Simulation summary

Calculations on inverse spinel MgGa2O4 (Imma, No. 74) with vdW-DF yield a formation energy of -2.2 eV per atom.

Calculations on 1T-TiSe2 (P-3m1, No. 164) with r²SCAN+rVV10 yield a formation energy of -1.3 eV per atom.

Calculations on ordered HgSnS1.5Te0.5 (Pmmm, No. 47) with PBE yield a formation energy of -0.2 eV per atom.

With r²SCAN+rVV10, we obtain for MoSnS3Se (Pm, No. 6) a formation energy of -0.4 eV per atom.